With PBEsol, we obtain for a (0001) slab of Al2O3 (thickness ≈ 9 Å, Ga substituted for the outermost Al) a mean nearest-neighbor separation of 1.820 Å, a z_max − z_min of the atomic positions of 6.888 Å and a distance from a substituted site to the nearest host atom in the film of 1.761 Å. Calculations on a (0001)-oriented hcp Ni surface (6.0 Å slab) with PBEsol yield a mean nearest-neighbor separation of 2.432 Å, a geometric slab thickness excluding atomic radii of 3.961 Å and a minimum distance between any two atoms of 2.432 Å.